First-principles data

1. AlN, Ti at the Al position (TiAl), charge 0, spin 1/2, about Cs symmetry, nucleus: N with 3 Al at 1.86 to 1.88 Å and 1 Ti at 2.00 Å, 2.0 Å from the atom with the most spin, mean of 2 alike: DD-PBE0 on HSE06 geometries isotropic part of the nitrogen-14 hyperfine tensor -2.44 MHz, ¹⁴N anisotropic hyperfine constant b (A∥ = a + 2b) 1.06 MHz, e²Qq/h (¹⁴N) -0.60 MHz, atomic spin population (Voronoi partitioning) 0.020 electrons